Calculated properties

1. gaseous ClF2, name: chlorine difluoride: ωB97X-D3(BJ) zero-point vibrational energy 0.089 eV
2. gaseous Hf(tBu)Cl3⁻, doublet, anion of: (tert-butyl)trichlorohafnium: ωB97X-D3(BJ) zero-point vibrational energy 3.342 eV